crystal & space group & case & theory & mean atomic volume [Å³ per atom] \\
\hline
HfSiC2 & P63mc & at 2.5 GPa & PBEsol & 12.9 \\